{"compound": "rhombohedral KBa₂TlI₆", "space_group": "R3", "system": "neutral Ba vacancy defect (site 2 of 2), 30-atom cell, chemical potentials of the pure elements", "method": "PET-OMat-S (machine-learned potential)", "defect formation energy [eV]": 6.13}
{"compound": "tetragonal SrHfO₃", "system": "Ru at the Hf position, substituted fraction x = 1/6", "method": "DFT-PBEsol", "energy of substitution [eV]": 7.91}